Calculated properties

Compound & Case & Theory & Remark & Result \\
\hline
bare Mo(110) & reaction Ru(EtCp)2 → Ru(EtCp)* + EtCp* (Ru(EtCp)2 = bis(ethylcyclopentadienyl)ruthenium) at a full inhibitor layer of acetic acid (bound by AcOH → C2H3O* + O* + ½ H2; 3.9 per nm²), 1.54 nm² cell & rev-vdW-DF2//r²SCAN+rVV10 & not checked against measurements; from a constrained structure, not a true saddle; the top may be a constrained point on the way into the layer & TS energy relative to separated reactants 1.81 eV; transition-state energy difference between the inhibited and uninhibited surfaces (inhibited − uninhibited, each at its best site) 3.97 eV \\
amorphous HfO2 film surface with an areal OH density of 6.7/nm² & reaction O-H* + HfCp(NMe2)3 → O-Hf(C5H5)(NMe2)2* + HNMe2 (HfCp(NMe2)3 = (cyclopentadienyl)tris(dimethylamido)hafnium) at a full inhibitor layer of ethanol (bound by EtOH + OH* → C2H5O* + H2O; 5.9 per nm²), less one molecule per cell,, simulation cell cross-section 1.19 nm² & r²SCAN+rVV10 & not checked against measurements; one patch of a glass that a learned potential made & TS energy relative to separated reactants 1.23 eV; activation energy E_a referenced to the adsorbed state 2.16 eV; transition-state energy difference between the inhibited and uninhibited surfaces (inhibited − uninhibited, each at its best site) 2.96 eV; reaction energy from the separated reactants to the adsorbed products 1.20 eV; reaction energy to the fully separated products, referenced to the separated reactants 0.19 eV \\